First-principles data

With HSE, we obtain for the (10-10) surface of AgCrTe2 (space group R-3m) (5.7 Å film) a density of states within about 0.2 eV of the Fermi energy of 0.227 states/eV per atom, a spin polarisation in the vicinity of the Fermi level of 41.36 % and a maximum site-projected spin moment of 3.914 Bohr magnetons.

Calculations on Al1 In2 P1 Sb2 (space group I-4m2, No. 119) with HSE yield an enthalpy of formation of -0.25 eV atom⁻¹.

With PBEsol+DMFT, we obtain for a neutral missing nickel atom (v_Ni) (site 1 of 5) in intermetallic MoNi14Ga (space group P4/mmm, No. 123) (simulation box of 32 atoms) a maximum PM-phase persistent d-shell moment of 0.417 Bohr magnetons and a largest instantaneous d-shell moment m_inst of 1.787 Bohr magnetons.

Calculations on gallium substituting for germanium (Ga_Ge) in chalcopyrite cadmium germanium diarsenide (1 out of 8) with MACE-MPA-0+D3(BJ) (machine-learned potential) yield a substitution energy of -0.42 eV.

With r²SCAN, we obtain for Ga2 Mg1 Se2 Te2 (space group P1, No. 1) an orientationally averaged effective hole mass (harmonic average) of 0.632 m_0, a Hill-averaged shear modulus GH of 18.61 GPa, an E_VRH of 47.09 GPa, a Poisson's ratio νH in the Hill approximation of 0.265, an aggregate compressional wave velocity VP of 3.516 km/s and a shear sound speed (polycrystalline) of 1.988 km/s.

Calculations on C2 N2 Nb3 Ti1 (space group I4/mmm, No. 139) with PET-OMat-S (machine-learned potential) yield an enthalpy of formation of -0.91 eV atom⁻¹.

With PET-OMat-S (machine-learned potential), we obtain for B1 Sb2 Ti6 (space group P-62m, No. 189) a Hill-averaged shear modulus GH of 68.05 GPa, an E_VRH of 171.7 GPa, a C11 of 214.2 GPa, a C12 of 90.68 GPa, a C13 of 76.94 GPa and a C33 of 173.0 GPa.

With r²SCAN, we obtain for intermetallic ScRuNiZn (space group F-43m, No. 216) an enthalpy of formation of -0.33 eV atom⁻¹.

Calculations on intermetallic CaMg2Y3 (110) (space group P4/mmm, No. 123) (10.6 Å thick layer) with r2SCAN+SOC yield an electron work function of 3.25 eV.

Calculations on a (010) slab of YZrSe3 (yttrium zirconium selenide) (space group P21/m, No. 11) (3.8 Å thick layer) with r²SCAN yield an average nearest-neighbour interatomic distance of 2.613 angstrom, a film thickness measured between the outermost atomic centers of 3.428 angstrom and a shortest interatomic distance of 2.563 angstrom.

Calculations on neutral interstitial arsenic (As_i) in ordered Ga0.75Al0.25P0.5As0.5 (space group Amm2, No. 38) (32-atom cell, μi = μi(pure element)) with r²SCAN yield a ΔEf of 3.62 eV.

With DD-RSH-CAM, we obtain for SrAg2S2 (strontium silver sulfide) (space group P-3m1, No. 164) a calculated widest gap in the density of states around EF of 2.363 eV and a calculated energy of the lowest unoccupied state relative to the highest occupied state of 2.363 eV.